{"formula": "Sb3Te2Se2", "sg": "C2/m", "case": "(110) surface, 12.2 Å film", "xc": "GGA-PBEsol", "surface energy [J/m2]": 0.28}
{"formula": "ordered Mg0.4Cd0.6S0.4Se0.6", "sg": "Cm, no. 8", "case": "(010) slab, film 6.3 angstroms in thickness", "xc": "MACE-MPA-0+D3(BJ) (machine-learned potential)", "surface energy [J/m2]": 0.57}
{"formula": "TaNb10", "sg": "C2/m, no. 12", "case": "(110) slab, film 9.6 angstroms in thickness", "xc": "HSE", "remark": "doubtful: it includes the strain energy of another functional's geometry", "surface energy [J/m2]": 2.52}
{"formula": "Ru2CoNi2Al5", "sg": "P4mm, no. 99", "case": "(110) slab, film 8.3 angstroms in thickness", "xc": "OFR2", "remark": "doubtful: it includes the strain energy of another functional's geometry", "surface energy [J/m2]": 2.10}
{"formula": "La6Co2N", "sg": "C2/m, no. 12", "case": "(110) slab, film 14.9 angstroms in thickness", "xc": "GGA-PBEsol", "surface energy [J/m2]": 0.72}
{"formula": "MnFeAs", "sg": "F-43m, no. 216", "case": "(110) slab, film 3.8 angstroms in thickness", "xc": "r²SCAN", "remark": "doubtful", "surface energy [J/m2]": 1.23}
{"formula": "Pd2CuAl", "sg": "I4/mmm, no. 139", "case": "(100) slab, film 12.0 angstroms in thickness", "xc": "vdW-DF2", "remark": "doubtful: it includes the strain energy of another functional's geometry", "surface energy [J/m2]": 1.10}
{"formula": "HfNH", "sg": "F-43m, no. 216", "case": "(110) slab, film 7.0 angstroms in thickness", "xc": "sX-LDA", "remark": "doubtful: it includes the strain energy of another functional's geometry", "surface energy [J/m2]": 1.68}